{"formula": "monoclinic ZrO2(-111) hydroxylated to 4.5 bridged OH groups/nm²", "case": "surface Zr atom (bonded to 6 O, and to Cl of the adsorbate; 1.6 Å below the adsorbate-free surface's top heavy atom) beside the adsorbed product of the step O-H* + TaCl5 → O-TaCl4* + HCl, adsorbate coverage of 0.75 per nm²", "xc": "r2SCAN ΔSCF on r2SCAN+rVV10 geometries", "remark": "its lab check passed, but had no case like this; its calibration, in a metal, may not carry over; the product may have lower forms; less sure for a transition metal in a compound", "EB(Zr 3d5/2) (adsorbate-free surface E_vac = 0, calibrated to one experimental line) [eV]": 185.90}